| Formula | Space group | Case | Theory | Computed energy band gap [eV] |
|---|---|---|---|---|
| GeGa4STe6 | P-3m1, no. 164 | - | r²SCAN+rVV10 | 0.0 |
| CaMnPH | P63mc, no. 186 | in the unit cell of CaZnPH | PBEsol+SOC | 0.0 |